Simulation summary

Q: What does PBE+D3 give for Al1 Ga1 Lu2 O6 in R3 (remark: doubtful: it includes the strain energy of another functional's geometry)?
A: The ΔE_mix vs. R32 LuAlO3 and R32 LuGaO3 is -3.003 meV/atom.